DFT results

| Formula | System | Theory | Remark | Result |
|---|---|---|---|---|
| In-Ga-Zn oxide (amorphous, 3:1:2 metal atomic ratio) | In atom (bonded to 4 O; 3.35 Å from the defect) at interstitial H (charge -1; as H on metal; nearest metals In at 1.7 Å, Ga at 2.9 Å, In at 3.0 Å, In at 3.4 Å and In at 3.4 Å) | r²SCAN | not checked against measurements; a learned potential made the glass; usually not the lowest form at this charge; without the cell's charged background, about 0.2 eV higher per unit of positive charge; with the core hole its sign may differ | initial-state In 1s binding energy relative to the average for indium in the defect-free film 0.56 eV; defect-induced initial-state shift in the In 1s binding energy of the same atom 0.06 eV |
| a-Ta<sub>2</sub>O<sub>5</sub> (4.7 OH/nm²) | tetrakis(dimethylamido)hafnium adsorbed on a full inhibitor layer of aniline (bound by aniline + OH* → C6H6N* + H2O; 3.9 per nm²), less one molecule per cell,, slab cell with a surface area of 1.27 nm² | rev-vdW-DF2//r²SCAN+rVV10 | not checked against measurements; one patch of a glass that a learned potential made; the slab has a lower form | adsorption energy of the intact molecule, negative when bound -0.67 eV |
| low-density amorphous structure of InGaZnO<sub>4</sub> at 5.24 grams per cubic centimetre | Ga atom (bonded to 4 O at 1.80 to 1.96 Å), quenched structure 6, no defects | HSE06 on r²SCAN geometries | such values missed their lab check; a learned potential made the glass | ⁷¹Ga NMR quadrupolar coupling parameter C_Q -26.0 MHz |
| reaction 1/2 [RhCl3]2(g) + 4 AlI3(g) → RhAl(s) + 3 AlClI2(g) + 3 I2(g) | - | ωB97M-V with measured sublimation enthalpies and rev-vdW-DF2's formation energy of the solid | this method missed its lab check | reaction enthalpy at 298 K -1.70 eV |